DFT results

## CuAl2-type iron distannide, Nb_Fe defect, 1/8 substitution
optB88-vdW results
remark: not the ground state
mean density of states in a window of roughly ±0.4 eV centred on EF: 0.677 states/eV per atom
spin polarisation of the electronic states near the Fermi level: -21.90 %
net spin magnetisation per cell: 11 Bohr magnetons
maximum local spin moment: 1.892 Bohr magnetons